Calculated properties

Formula; Symmetry; Theory; Bandgap (r2SCAN, SOC included) [eV]
NaHg2GaCl4; P1; r²SCAN + SOC; 2.59